Task: estimate the RPBE//rev-vdW-DF2 result for an adlayer of MoCp on Mo(321) (lateral cell area: 1.11 nm²) (remark: not checked against measurements; at best metastable in rev-vdW-DF2; lies above a mixture of thinner and denser layers in rev-vdW-DF2).
Answer: adsorbate formation energy averaged over the layer, 5.4 nm⁻², with chemical potentials set by Mo(s), CH4(g) and H2(g) 7.64 eV

Task: estimate the r2SCAN+rVV10//rev-vdW-DF2 result for Si-terminated TiSi(210) (unit cell with b < c < a) with an adsorbed layer of NH (lateral cell area: 0.97 nm²) (remark: not checked against measurements; the surface itself rearranges).
Answer: average formation energy per adsorbate with respect to NH3 and H2 gases, 14.4 adsorbates/nm² -0.35 eV, average formation energy per adsorbate with respect to NH3 and H2 gases, 16.4 adsorbates/nm² -0.25 eV and average formation energy per adsorbate with respect to NH3 and H2 gases, 18.5 adsorbates/nm² -0.07 eV